Calculated properties

- HgZn7S7Se in P3m1, trigonal: r²SCAN lowest ω_opt(Γ) (< 0 if imaginary) 18.72 cm-1
- Hf4PdGa in I422, tetragonal: r²SCAN V/N 20 Å³ per atom